PBE0 gives ScIn2GaO6 (R3) (remark: doubtful: it includes the strain energy of another functional's geometry) a formation energy referenced to the R3 phases of ScIn3O6 and ScGa3O6 of 18.04 meV atom⁻¹.